First-principles data

Task: estimate the LDA result for a neutral Cu-site vacancy in Cu$_{3}$SbSe$_{4}$ [P$\bar{4}$3m] (32 atoms per supercell).
Answer: electronic density of states near the Fermi level (within about 0.4 eV) 0.514 states/eV per atom

Q: What does PBEsol give for Cr at the Ti position in rock-salt titanium carbide [Fm$\bar{3}$m] (1/16 substitution)?
A: The electronic density of states near the Fermi level (within about 0.4 eV) is 0.289 states/eV per atom.

Task: estimate the rVV10 result for TiMo$_{2}$TaS$_{8}$ [P$\bar{6}$m2].
Answer: electronic density of states near the Fermi level (within about 0.4 eV) 0.330 states/eV per atom

Q: What does HSE06 give for Lu at the Ba position in BaSrCa$_{2}$Cu [P2/m] (1/6 substitution)?
A: The electronic density of states near the Fermi level (within about 0.4 eV) is 0.873 states/eV per atom.

Task: estimate the r2SCAN+rVV10 result for Mn at the Cr position in ScCrO$_{4}$ [I4$_{1}$/amd] (1/6 substitution).
Answer: electronic density of states near the Fermi level (within about 0.4 eV) 0.272 states/eV per atom, degree of spin polarisation around E$_{F}$ 99.45 %, net magnetic moment of the simulation cell (spin only) 7 μB and maximum site-projected spin moment 1.573 μB

Q: What does TM give for Mo at the As position in tetragonal Cu$_{3}$AsS$_{4}$ (1/4 substitution)?
A: The electronic density of states near the Fermi level (within about 0.4 eV) is 0.253 states/eV per atom.

Q: What does PBEsol give for MnNi$_{6}$Zn [P$\bar{6}$m2]?
A: The electronic density of states near the Fermi level (within about 0.4 eV) is 1.134 states/eV per atom, the degree of spin polarisation around E$_{F}$ is -14.46 % and the maximum site-projected spin moment is 3.001 μB.

Q: What does LDA give for a neutral Ni-site vacancy (site 2 of 2) in Co$_{2}$Ni$_{3}$Al$_{5}$ [P4/mmm] (40 atoms per supercell)?
A: The electronic density of states near the Fermi level (within about 0.4 eV) is 0.499 states/eV per atom.

Task: estimate the HSE06 result for Sb at the As position in MgPt$_{5}$As [P4/mmm] (1/4 substitution).
Answer: electronic density of states near the Fermi level (within about 0.4 eV) 0.334 states/eV per atom

Task: estimate the r2SCAN+rVV10 result for the (110) surface of NiBi2 [Pa-3] (4.6 Å film) (remark: doubtful: the average over energy may be far from the value at the Fermi level itself, and can even change the other way).
Answer: electronic density of states near the Fermi level (within about 0.4 eV) 0.530 states/eV per atom

Task: estimate the rSCAN result for N substituting for C in Ti4In2CO [P-3m1] (1 in 4).
Answer: electronic density of states near the Fermi level (within about 0.4 eV) 0.552 states/eV per atom

Task: estimate the r2SCAN+SOC result for In substituting for Ta in Ta3Sn [Pm-3n] (1 in 24).
Answer: electronic density of states near the Fermi level (within about 0.4 eV) 0.741 states/eV per atom

Task: estimate the PBEsol result for Fe at the Pt position (site 1 of 3) in monoclinic Pt$_{3}$Si (x_Fe = 4.17%).
Answer: electronic density of states near the Fermi level (within about 0.4 eV) 0.394 states/eV per atom, degree of spin polarisation around E$_{F}$ -17.50 %, net magnetic moment of the simulation cell (spin only) 2.299 μB and maximum site-projected spin moment 2.245 μB

Task: estimate the HISS result for HfTi$_{3}$C$_{2}$ [P6$_{3}$/mmc].
Answer: electronic density of states near the Fermi level (within about 0.4 eV) 0.396 states/eV per atom

Task: estimate the MS-PBEl result for TaW4Mo [P21/m].
Answer: electronic density of states near the Fermi level (within about 0.4 eV) 0.418 states/eV per atom

Task: estimate the r2SCAN+SOC result for NbPd3Zn2 [P4/mmm].
Answer: electronic density of states near the Fermi level (within about 0.4 eV) 0.401 states/eV per atom